Computed values

r2SCAN+rVV10 run on HfVSeTe3 in Pm finished: N(E) within ~0.2 eV of E_F = 0.356 states/eV per atom, spin polarization around the Fermi energy = 44.89 %, modulus of rigidity (Hill average) = 18.70 GPa, Young's modulus (Voigt–Reuss–Hill average) = 47.06 GPa, largest atomic spin magnetic moment = 1.782 μB, Poisson's ratio (Hill) = 0.258